Computed values

[DFT-HSE06] interstitial H near the a-La₂O₃/a-SiO₂ interface, site in a-La₂O₃ at 4.0 Å from interface no. 1, bound to 1 O in the +2 state and to 2 La in the -1 state (remark: one site in one model; a metastable level; the H stays a proton, with its electrons on the stack's own atoms; a charge may be bound only by the small cell; its depth differs with its charge; this method missed its lab check): Fermi level above the amorphous La₂O₃ VBM at which charge states 0 and -1 have equal formation energy = 2.34 eV, trap level (0/-1) below EC of a-La₂O₃ = 2.39 eV, Fermi level above the amorphous SiO₂ VBM at which charge states 0 and -1 have equal formation energy = 4.46 eV, trap level (0/-1) below EC of a-SiO₂ = 3.01 eV